First-principles data

1. PdPtAs4 in C2, 2 + 2 superlattice: DFT-PBEsol average distance from Pd to its 4 nearest neighbors 2.423 Å, average distance from Pt to its 4 nearest neighbors 2.424 Å